DFT results

Q: What does r2SCAN+rVV10 give for InTeS [P21/c]?
A: The formation energy relative to the convex hull is 58 meV/atom, the atomisation energy per atom is 3.24 eV atom⁻¹, the theoretical density is 5.50 g/cc and the DFT+SOC formation energy is -0.493 eV atom⁻¹.